First-principles data

2H-WSe2 (P63/mmc) with a substitutional Zr_W density of 6.7×10²⁰ cm⁻³ (4.17% of the W sublattice), bulk layered crystal, periodic array of neutral dopants, at the pristine r2SCAN+rVV10 lattice, dopant on a -6m2 site | r2SCAN+rVV10 (remark: not checked against measurements) | average Zr nearest-neighbor distance: 2.630 Å | Zr off-centering distance: 0.00 Å | average first-nearest-neighbor (1NN) distance at the host site prior to substitution: 2.533 Å